Task: estimate the DFT-HSE06 result for AlInO3 (space group P63/mmc).
Answer: computed direct gap Eg,dir 4.351 eV

Q: What does DFT-r2SCAN give for RuPt3GeSi3 (space group Pm)?
A: The density of electronic states g(E) within roughly 0.2 eV on either side of the Fermi level is 0.189 states/eV per atom.

Q: What does r²SCAN+D3(BJ) give for MoReS4 (space group C2/m)?
A: The density of electronic states g(E) within roughly 0.4 eV on either side of the Fermi level is 0.410 states/eV per atom.

Task: estimate the PET-OMAD-S (machine-learned potential) result for Hg6Se7Sn2Te (space group Pm).
Answer: bulk modulus 42 GPa

Task: estimate the PBE+U result for RbKVF6 (space group P21).
Answer: formation enthalpy -3.17 eV atom⁻¹

Task: estimate the SevenNet-0 (machine-learned potential) result for AuSbTe2 (space group P3m1).
Answer: single-crystal elastic constant C44 0.81 GPa

Q: What does PET-OMAD-S (machine-learned potential) give for CsCl-type RhY?
A: The shear modulus (VRH average) is 31.45 GPa, the E_Hill is 86.17 GPa, the single-crystal elastic constant C11 is 142.4 GPa, the single-crystal elastic constant C12 is 94.35 GPa, the single-crystal elastic constant C44 is 37.64 GPa and the VRH Poisson's ratio is 0.370.

Task: estimate the SCAN result for ordered Mg0.5Zn0.5O (space group P3m1) (P3m1 configuration, 33% heteroatomic pairs) (remark: doubtful: it includes the strain energy of another functional's geometry).
Answer: formation enthalpy -2.30 eV atom⁻¹

Q: What does DFT-r2SCAN give for Sr2ScNbO6 (space group P4/mmm)?
A: The cell volume per atom is 13.4 Å^3/atom.

Q: What does PET-OMat-S (machine-learned potential) give for AsO6Pb2V (space group P4/mmm)?
A: The cell volume per atom is 12.5 Å^3/atom.

Q: What does r²SCAN+D3(BJ) give for HfPtSe4 (space group P2/m)?
A: The cell volume per atom is 23.4 Å^3/atom.

Task: estimate the PBEsol+D3 result for Zn4S3O (space group Cm) (-1.2% biaxial strain in the (010) plane).
Answer: cell volume per atom 16.9 Å^3/atom